Computed values

compound & method & remark & E_elec(products) − E_elec(reactants) [eV] & reaction free energy at 200 °C with each gas at 1 bar [eV] & reaction free energy at 300 °C with each gas at 1 bar [eV] & reaction free energy at 400 °C with each gas at 1 bar [eV] \\
\hline
the reaction 3 MoI4(g) + 7 SiHCl3(g) + H2(g) → Mo3Si(s) + 6 SiCl2I2(g) + 9 HCl(g) & optB88-vdW//rev-vdW-DF2 & this method missed its lab check, putting depositions too far uphill & 2.39 & 0.09 & -0.36 & -0.81 \\